First-principles data

Within B2GP-PLYP-D3(BJ)//ωB97X-D3(BJ), the gas-phase dissociation Ta(NtBu)F → Ta(NtBu) + F (remark: not checked against measurements) is found to have a bond dissociation energy at 0 K of 6.07 eV.

Within r²SCAN-D4//ωB97X-D3(BJ), the gas-phase dissociation OSiMe3 → SiMe3 + O (parent molecule: trimethylsiloxyl radical) (remark: not checked against measurements) is found to have a bond dissociation energy at 0 K of 5.00 eV.

FeI(CO)4 → Fe(CO)4 + I (gas phase) was studied in B2GP-PLYP-D3(BJ)//ωB97X-D3(BJ) (remark: not checked against measurements; a ground state's spin is unsure; spin-contaminated), where its bond dissociation energy at 0 K equals 2.36 eV.

Within B2GP-PLYP-D3(BJ)//ωB97X-D3(BJ), the gas-phase dissociation AlCl3(SMe2) → AlCl2(SMe2) + Cl (remark: not checked against measurements) is found to have a bond dissociation energy at 0 K of 5.23 eV.

the gas-phase dissociation SiHMeCl2 → SiMeCl2 + H was studied in PBE0-D3(BJ)//ωB97X-D3(BJ) (remark: not checked against measurements), where its bond dissociation energy at 0 K equals 3.71 eV.

Within B2GP-PLYP-D3(BJ)//ωB97X-D3(BJ), the gas-phase dissociation InCl2(NH2) → InCl2 + NH2 (remark: not checked against measurements) is found to have a bond dissociation energy at 0 K of 2.88 eV.

Within PBE0-D3(BJ)//ωB97X-D3(BJ), AlH2F → AlHF + H (gas phase) (remark: not checked against measurements) is found to have a bond dissociation energy at 0 K of 3.37 eV.

Within ωB97M-V//ωB97X-D3(BJ), the gas-phase dissociation Pt(CO)3(NH3) → Pt(CO)3 + NH3 (remark: not checked against measurements) is found to have a bond dissociation energy at 0 K of 0.20 eV.

MoHCl → MoH + Cl (gas phase) was studied in PBE0-D3(BJ)//ωB97X-D3(BJ) (remark: not checked against measurements), where its bond dissociation energy at 0 K equals 3.85 eV.

BI → B + I (gas phase) was studied in PBE0-D3(BJ)//ωB97X-D3(BJ) (remark: not checked against measurements), where its bond dissociation energy at 0 K equals 3.48 eV.

Within B2GP-PLYP-D3(BJ)//ωB97X-D3(BJ), the gas-phase dissociation WO2(NEtMe)2 → WO(NEtMe)2 + O (remark: not checked against measurements) is found to have a bond dissociation energy at 0 K of 7.30 eV.

Within PBE0-D3(BJ)//ωB97X-D3(BJ), the gas-phase dissociation ScMe2 → ScMe + CH3 (remark: not checked against measurements) is found to have a bond dissociation energy at 0 K of 2.64 eV.

HfCl(OH)3 → Hf(OH)3 + Cl (gas phase) was studied in r²SCAN-D4//ωB97X-D3(BJ) (remark: not checked against measurements), where its bond dissociation energy at 0 K equals 5.36 eV.

the gas-phase dissociation AcOEt → CH3CH2OCO + CH3 (parent molecule: ethyl acetate) was studied in ωB97M-V//ωB97X-D3(BJ) (remark: not checked against measurements), where its bond dissociation energy at 0 K equals 4.03 eV.

the gas-phase dissociation GeH2(OMe)2 → GeH2(OMe) + OCH3 was studied in PBE0-D3(BJ)//ωB97X-D3(BJ) (remark: not checked against measurements), where its bond dissociation energy at 0 K equals 3.65 eV.

Within r²SCAN-D4//ωB97X-D3(BJ), the gas-phase dissociation SiCl3(NSi2H6) → SiCl2(NSi2H6) + Cl (remark: not checked against measurements) is found to have a bond dissociation energy at 0 K of 4.64 eV.

the gas-phase dissociation GeMeBr2 → GeBr2 + CH3 was studied in CCSD(T)//ωB97X-D3(BJ) (remark: not checked against measurements), where its bond dissociation energy at 0 K equals 1.30 eV.

cleavage of the TiF3–NH2 bond in gas-phase TiF3(NH2) was studied in ωB97M-V//ωB97X-D3(BJ) (remark: not checked against measurements), where its bond dissociation energy at 0 K equals 3.42 eV.

the gas-phase dissociation Zr(SiH3)(OMe)3 → Zr(OMe)3 + SiH3 was studied in PBE0-D3(BJ)//ωB97X-D3(BJ) (remark: not checked against measurements), where its bond dissociation energy at 0 K equals 2.60 eV.

Within ωB97M-V//ωB97X-D3(BJ), the gas-phase dissociation Co(CO)2(NO)(NCMe) → Co(CO)2(NCMe) + NO (NCMe: acetonitrile) (remark: not checked against measurements; spin-contaminated) is found to have a bond dissociation energy at 0 K of 1.68 eV.

SiH2FI → SiHFI + H (gas phase) was studied in B2GP-PLYP-D3(BJ)//ωB97X-D3(BJ) (remark: not checked against measurements), where its bond dissociation energy at 0 K equals 3.78 eV.

Within ωB97M-V//ωB97X-D3(BJ), cleavage of the SnF3–OH bond in gas-phase SnF3(OH) (remark: not checked against measurements) is found to have a bond dissociation energy at 0 K of 3.60 eV.

Within B2GP-PLYP-D3(BJ)//ωB97X-D3(BJ), cleavage of the PH–NH2 bond in gas-phase PH(NH2) (remark: not checked against measurements; a structure keeps a stray imaginary mode) is found to have a bond dissociation energy at 0 K of 3.24 eV.

Within ωB97M-V//ωB97X-D3(BJ), cleavage of the SnCl3–GeH3 bond in gas-phase Sn(GeH3)Cl3 (remark: not checked against measurements) is found to have a bond dissociation energy at 0 K of 2.62 eV.

Within ωB97M-V//ωB97X-D3(BJ), the gas-phase dissociation Mo(PhEt) → Mo + PhEt (PhEt: ethylbenzene) (remark: not checked against measurements) is found to have a bond dissociation energy at 0 K of 1.23 eV.

Within B2GP-PLYP-D3(BJ)//ωB97X-D3(BJ), the gas-phase dissociation GaH3(SMe2) → GaH2(SMe2) + H (remark: not checked against measurements) is found to have a bond dissociation energy at 0 K of 3.43 eV.

the gas-phase dissociation SbF → Sb + F was studied in PBE0-D3(BJ)//ωB97X-D3(BJ) (remark: not checked against measurements), where its bond dissociation energy at 0 K equals 4.07 eV.

the gas-phase dissociation CH2NMe2 → CH3N(CH)CH3 + H (parent molecule: dimethylaminomethyl radical) was studied in CCSD(T)//ωB97X-D3(BJ) (remark: not checked against measurements), where its bond dissociation energy at 0 K equals 2.95 eV.

MnOCl → MnCl + O (gas phase) was studied in ωB97M-V//ωB97X-D3(BJ) (remark: not checked against measurements; spin-contaminated), where its bond dissociation energy at 0 K equals 4.04 eV.

TeF3 → TeF2 + F (gas phase) was studied in ωB97M-V//ωB97X-D3(BJ) (remark: not checked against measurements), where its bond dissociation energy at 0 K equals 3.22 eV.

Within ωB97M-V//ωB97X-D3(BJ), the gas-phase dissociation Hf(OEt)4 → Hf(OEt)3 + OEt (remark: not checked against measurements; a structure keeps a stray imaginary mode) is found to have a bond dissociation energy at 0 K of 5.07 eV.

the gas-phase dissociation SiMe3(iPr) → SiMe3 + iPr was studied in PBE0-D3(BJ)//ωB97X-D3(BJ) (remark: not checked against measurements), where its bond dissociation energy at 0 K equals 3.40 eV.